Calculated properties

HISS predicts that the (100) surface of Ti5Si in Cmmm (9.8 Å film) has a work function of 3.83 eV.
HSE03 predicts that the PdNiIn2Bi(11-20) surface in P3m1, trigonal (slab thickness = 4.5 Å) has a work function of 4.29 eV.
HISS gives a neutral Hf vacancy (site 2 of 2) in a sheet of Hf3TiSe8 (36-atom cell) (remark: doubtful: this k-mesh is coarse for a metal) a work function of 6.59 eV.
DFT-HSE06 predicts that the Ti4AuInC2(11-20) surface in P-6m2, hexagonal (slab thickness = 6.1 Å) has a work function of 3.51 eV.
DFT-PBEsol predicts that the (001) surface of Sc3Zn4Al2 in C2/m (14.5 Å film) has a work function of 3.85 eV.
DFT-PBEsol gives the Ti3Co2Cu(10-10) surface in P-3m1, trigonal (slab thickness = 7.2 Å) a work function of 3.82 eV.
optPBE-vdW gives a (110) thin film of LaCu2SnSb (~9 Å slab cut parallel to the {100} planes of the tetragonal parent structure) a work function of 4.02 eV.
DFT-PBEsol gives a (101) thin film of TaCu (~10 Å slab cut parallel to {221} of the cubic parent structure, with Ag occupying the outermost Cu sites) a work function of 4.61 eV.